Calculations on WSiC$_2$ (space group P3m1) with PET-OMat-S (machine-learned potential) (remark: without LO-TO splitting) yield a highest zone-center phonon frequency of 786 cm-1.

Calculations on TaNbN2 (space group P-6m2) with revTPSS yield a formation energy of -1.2 eV/atom.

With DFT-PBEsol, we obtain for MnLaSi (space group P4/nmm) (ferromagnetic) a volume of 20 Å³/atom.

Calculations on Sc3YB2N6 (space group Cm) (-1% biaxial strain in the (100) plane) with DFT-PBEsol yield a hole mass (harmonic mean over directions) of 1.488 m_e, an energy relative to the unstrained cell of 1.858 meV/atom and a mean in-plane stress, positive in tension of -1.936 GPa.

With DFT-PBEsol, we obtain for Sr2NbZrO6 (space group P4/mmm) (at 5 GPa) a density of states within about 0.2 eV of the Fermi level of 0.201 states/eV per atom.

With DFT (r2SCAN), we obtain for NiPt$_2$Fe (space group P3m1) a volume of 14 Å³/atom.

With DFT (LDA), we obtain for Pt$_5$SSe$_5$Te$_4$ (space group P3m1) a density of states within about 0.4 eV of the Fermi level of 0.328 states/eV per atom.

Calculations on Hg$_2$SeS (space group P-4m2) ((100) biaxial strain, ε = -3.6%) with Stillinger-Weber (force field) yield an energy relative to the unstrained cell of 20.11 meV/atom and a mean in-plane stress, positive in tension of -3.347 GPa.

Calculations on IrRu (space group P-6m2) with r²SCAN+rVV10 yield a volume of 14 Å³/atom.

Calculations on CuPt-ordered GaInP$_2$ ((0001) biaxial strain, ε = -1.5%) with DFT-PBEsol yield a hole mass (harmonic mean over directions) of 0.175 m_e, an energy relative to the unstrained cell of 5.099 meV/atom and a mean in-plane stress, positive in tension of -2.415 GPa.

With revPBE, we obtain for Ti$_3$ScN$_4$ (space group Cmmm) a density of states within about 0.2 eV of the Fermi level of 0.377 states/eV per atom.

Calculations on Be$_2$CaAs$_2$ (space group P-3m1) (uniaxial ε_[0001] = +2%, ε$_⊥$ = 0) with GW (G₀W₀@PBEsol) yield a calculated smallest direct gap of 2.118 eV.

With rev-vdW-DF2, we obtain for ZnPtO$_2$ (space group P4/nmm) ((001) biaxial strain, ε = -0.75%) (remark: doubtful) a hole mass (harmonic mean over directions) of 0.371 m_e.

Calculations on NbMo (space group Cmmm) with MACE-MPA-0 (machine-learned potential) (remark: without LO-TO splitting) yield a highest zone-center phonon frequency of 225 cm-1.

With HSEsol, we obtain for NbFeSr$_2$O$_6$ (space group P4/mmm) a largest spin moment on one atom of 4.238 μB.

Calculations on Cd$_2$SeTe (space group P-6m2) (under 1.5 GPa) with DFT-PBE yield a lattice constant a of 4.154 Å, a lattice constant c of 6.866 Å, a density of 6.981 g/cm³, a mean distance to the nearest neighbour of 2.924 Å, a shortest distance from Te to its first shell of neighbours of 3.003 Å and a longest distance from Te to its first shell of neighbours of 3.003 Å.